indium gallium oxide (amorphous, 1 In per 2 Ga), O atom (bonded to 3 Ga at 1.86 to 1.92 Å), melt-quench model no. 5, without defects / HSE06 on r2SCAN geometries (remark: such values missed their lab check; a learned potential made the glass) / electric quadrupole coupling constant C_Q of the O-17 nucleus: 6.64 MHz
gallium zinc oxide (amorphous, 2 Ga per 1 Zn), O atom (neighbours Ga at 1.93 Å (which has 5 O), Zn at 1.97 Å (4 O), Ga at 1.98 Å (4 O), Zn at 2.08 Å (4 O); 2.44 Å from the defect) at interstitial H (charge -1; as H on metal; nearest metals Zn at 1.7 Å, Ga at 1.7 Å, Ga at 2.8 Å, Ga at 3.0 Å and Ga at 3.4 Å) / HSE06 on r2SCAN geometries (remark: such values missed their lab check; a learned potential made the glass; usually not the lowest form at this charge) / electric quadrupole coupling constant C_Q of the O-17 nucleus: 2.57 MHz / electric-field-gradient (EFG) asymmetry η: 0.57
indium gallium oxide (amorphous, 1 In per 5 Ga), O atom (bonded to 1 In and 2 Ga; 2.60 Å from the defect) at an O vacancy holding one H (charge -1; as H on metal; the missing O was bonded to 1 In and 2 Ga; nearest metals Ga at 1.7 Å, In at 1.8 Å, Ga at 2.2 Å, Ga at 3.2 Å and Ga at 3.3 Å) / DFT-r2SCAN (remark: such values missed their lab check; a learned potential made the glass; metals trap two of the electrons, and in HSE06 such forms are almost never as stable as charge +1) / electric quadrupole coupling constant C_Q of the O-17 nucleus: 6.12 MHz / electric-field-gradient (EFG) asymmetry η: 0.46
gallium zinc oxide (amorphous, 1 Ga per 1 Zn), O atom (bonded to 2 Ga and 1 Zn; 3.21 Å from the defect) at an O vacancy holding two H (charge +2; as one H on metal and a hydroxyl; the missing O was bonded to 1 Ga and 2 Zn; nearest metals Ga at 1.7 Å, Zn at 2.1 Å, Zn at 2.1 Å, Zn at 2.9 Å and Zn at 3.8 Å) / LAK on r2SCAN geometries (remark: such values missed their lab check; a learned potential made the glass) / electric quadrupole coupling constant C_Q of the O-17 nucleus: 4.39 MHz
gallium zinc oxide (amorphous, 5 Ga per 1 Zn), O atom (bonded to 3 Ga; 2.87 Å from the defect) (the higher in coupling of 2 such) at an O vacancy holding one H (charge +1; as H on metal; the missing O was bonded to 3 Ga and 1 Zn; nearest metals Ga at 1.7 Å, Ga at 2.1 Å, Ga at 2.3 Å, Zn at 2.8 Å and Ga at 3.5 Å) / DFT-r2SCAN (remark: such values missed their lab check; a learned potential made the glass) / electric quadrupole coupling constant C_Q of the O-17 nucleus: 6.13 MHz / electric-field-gradient (EFG) asymmetry η: 0.29
a-InGaZnO (In:Ga:Zn = 10:1:1), O atom (bonded to 3 In; 3.06 Å from the defect) at interstitial H (charge -1; as a hydroxyl; nearest metals In at 2.7 Å, In at 2.8 Å, In at 2.8 Å, In at 3.0 Å and In at 3.0 Å) / DFT-r2SCAN (remark: such values missed their lab check; a learned potential made the glass; metals trap two of the electrons, and in HSE06 such forms are almost never as stable as charge +1; includes a lasting rearrangement of the glass) / electric quadrupole coupling constant C_Q of the O-17 nucleus: 4.86 MHz / electric-field-gradient (EFG) asymmetry η: 0.02
indium zinc oxide (amorphous, 5 In per 1 Zn), O atom (bonded to 4 In; 2.88 Å from the defect) at an O vacancy holding two H (charge 0; as two H on metals; the missing O was bonded to 3 In; nearest metals In at 1.8 Å, In at 2.3 Å, In at 2.4 Å, In at 3.1 Å and In at 3.3 Å) / DFT-r2SCAN (remark: such values missed their lab check; a learned potential made the glass) / electric quadrupole coupling constant C_Q of the O-17 nucleus: 2.07 MHz / electric-field-gradient (EFG) asymmetry η: 0.54
a-InGaZnO (In:Ga:Zn = 2:3:1), O atom (bonded to 1 In and 2 Ga; to 2 In and 1 Ga without the defect; 3.29 Å from the defect) at an O vacancy holding two H (charge +2; as one H on metal and a hydroxyl; the missing O was bonded to 2 In and 2 Ga; nearest metals Ga at 1.9 Å, Ga at 2.4 Å, In at 2.5 Å, In at 3.0 Å and In at 3.4 Å) / HSE06 on r2SCAN geometries (remark: such values missed their lab check; a learned potential made the glass) / electric quadrupole coupling constant C_Q of the O-17 nucleus: 4.87 MHz
amorphous Ga-Zn oxide (Ga:Zn = 1:2), O atom (bonded to 1 Ga and 3 Zn; 3.31 Å from the defect) at an O vacancy (charge 0; the missing O was bonded to 4 Zn; nearest metals Zn at 1.5 Å, Zn at 1.6 Å, Zn at 1.9 Å, Zn at 2.2 Å and Zn at 3.1 Å) / LAK on r2SCAN geometries (remark: such values missed their lab check; a learned potential made the glass) / electric quadrupole coupling constant C_Q of the O-17 nucleus: 2.18 MHz
amorphous In-Ga oxide (In:Ga = 3:1), O atom (bonded to 3 In and 1 Ga; 2.91 Å from the defect) at an O vacancy holding one H (charge +1; as H on metal; the missing O was bonded to 3 In and 1 Ga; nearest metals Ga at 1.8 Å, In at 2.2 Å, In at 2.3 Å, In at 2.8 Å and Ga at 3.4 Å) / HSE06 on r2SCAN geometries (remark: such values missed their lab check; a learned potential made the glass) / electric quadrupole coupling constant C_Q of the O-17 nucleus: 1.60 MHz
indium gallium oxide (amorphous, 2 In per 1 Ga), O atom (bonded to 3 In at 2.07 to 2.09 Å), melt-quench model no. 6, without defects / HSE06 on r2SCAN geometries (remark: such values missed their lab check; a learned potential made the glass) / electric quadrupole coupling constant C_Q of the O-17 nucleus: 4.70 MHz
amorphous InGaZnO4 quenched at 3 K/ps, O atom (neighbours Ga at 1.78 Å (which has 4 O), Zn at 1.98 Å (4 O), In at 2.08 Å (6 O); 3.25 Å from the defect) at an O vacancy with one H 3.4 Å away (charge -1; as H on metal; the missing O was bonded to 2 Ga and 2 Zn; the metals nearest to the vacant site are Zn at 1.3 Å, Zn at 1.6 Å, Ga at 2.3 Å, In at 2.8 Å and Ga at 3.2 Å) / HSE06 on r2SCAN geometries (remark: such values missed their lab check; a learned potential made the glass; it may ionize in a larger cell; metals trap two of the electrons, and in HSE06 such forms are almost never as stable as charge +1) / electric quadrupole coupling constant C_Q of the O-17 nucleus: 5.01 MHz / electric-field-gradient (EFG) asymmetry η: 0.49
indium zinc oxide (amorphous, 1 In per 2 Zn), O atom (bonded to 2 In and 2 Zn; 3.14 Å from the defect) at an O vacancy holding one H (charge -1; as H on metal; the missing O was bonded to 1 In and 3 Zn; nearest metals Zn at 1.9 Å, Zn at 2.1 Å, In at 2.3 Å, Zn at 2.4 Å and Zn at 2.8 Å) / DFT-r2SCAN (remark: such values missed their lab check; a learned potential made the glass; it may ionize in a larger cell; metals trap two of the electrons, and in HSE06 such forms are almost never as stable as charge +1) / electric quadrupole coupling constant C_Q of the O-17 nucleus: 2.42 MHz / electric-field-gradient (EFG) asymmetry η: 0.20
a-InGaZnO (In:Ga:Zn = 1:4:1), O atom (bonded to 3 In; 3.96 Å from the defect) at an O vacancy (charge 0; the missing O was bonded to 3 Ga; nearest metals Ga at 1.4 Å, Ga at 1.7 Å, Ga at 2.0 Å, Ga at 3.3 Å and Ga at 3.7 Å) / DFT-r2SCAN (remark: such values missed their lab check; a learned potential made the glass; includes a lasting rearrangement of the glass) / electric quadrupole coupling constant C_Q of the O-17 nucleus: 4.98 MHz / electric-field-gradient (EFG) asymmetry η: 0.21
amorphous In-Ga-Zn oxide (In:Ga:Zn = 1:2:1), O atom (bonded to 2 Ga and 1 Zn; 2.35 Å from the defect) at an O vacancy with one H 3.3 Å away (charge -1; as H on metal; the missing O was bonded to 2 Ga and 1 Zn; the metals nearest to the vacant site are In at 1.5 Å, Ga at 1.8 Å, Zn at 2.1 Å, In at 3.2 Å and Ga at 3.3 Å) / LAK on r2SCAN geometries (remark: such values missed their lab check; a learned potential made the glass; metals trap two of the electrons, and in HSE06 such forms are almost never as stable as charge +1) / electric quadrupole coupling constant C_Q of the O-17 nucleus: 5.04 MHz
indium zinc oxide (amorphous, 1 In per 3 Zn), O atom (bonded to 2 In and 2 Zn; 2.82 Å from the defect) at an O vacancy with one H 3.4 Å away (charge -1; as H on metal; the missing O was bonded to 3 In and 1 Zn; the metals nearest to the vacant site are In at 1.7 Å, Zn at 2.0 Å, Zn at 2.2 Å, Zn at 2.7 Å and Zn at 3.0 Å) / LAK on r2SCAN geometries (remark: such values missed their lab check; a learned potential made the glass; it may ionize in a larger cell; metals trap two of the electrons, and in HSE06 such forms are almost never as stable as charge +1) / electric quadrupole coupling constant C_Q of the O-17 nucleus: 1.70 MHz
amorphous In-Ga oxide (In:Ga = 1:1), O atom (bonded to 3 In; 3.83 Å from the defect) at interstitial H (charge -1; as H on metal; nearest metals Ga at 1.6 Å, In at 2.0 Å, Ga at 2.7 Å, In at 2.7 Å and Ga at 3.3 Å) / LAK on r2SCAN geometries (remark: such values missed their lab check; a learned potential made the glass; usually not the lowest form at this charge) / electric quadrupole coupling constant C_Q of the O-17 nucleus: 3.99 MHz
a-InGaZnO (In:Ga:Zn = 3:1:1), O atom (bonded to 2 In and 1 Ga; 2.45 Å from the defect) at an O vacancy with one H 2.2 Å away (charge -1; as H on metal; the missing O was bonded to 2 In and 1 Zn; the metals nearest to the vacant site are In at 1.6 Å, Zn at 1.7 Å, In at 2.4 Å, Ga at 3.3 Å and In at 3.5 Å) / LAK on r2SCAN geometries (remark: such values missed their lab check; a learned potential made the glass; it may ionize in a larger cell; metals trap two of the electrons, and in HSE06 such forms are almost never as stable as charge +1) / electric quadrupole coupling constant C_Q of the O-17 nucleus: 5.00 MHz
amorphous In-Zn oxide (In:Zn = 2:1), O atom (bonded to 2 In and 2 Zn; 2.52 Å from the defect) at interstitial H (charge -1; as H on metal; nearest metals In at 1.8 Å, In at 2.1 Å, In at 2.4 Å, Zn at 3.0 Å and Zn at 3.1 Å) / DFT-r2SCAN (remark: such values missed their lab check; a learned potential made the glass; usually not the lowest form at this charge) / electric quadrupole coupling constant C_Q of the O-17 nucleus: 3.60 MHz / electric-field-gradient (EFG) asymmetry η: 0.30